Computed values

rev-vdW-DF2 run on (2×1)-reconstructed Si(001) with all other surface sites left bare, band of the bend of SiH bonded to three Si (4 modes per cell) at the reacting site before the step H* + H* → H2(g) (at the two atoms of one dimer (Si-H and Si-H)), 2.4 nm² cell finished: harmonic wavenumber (intensity-weighted mean) = 598 cm-1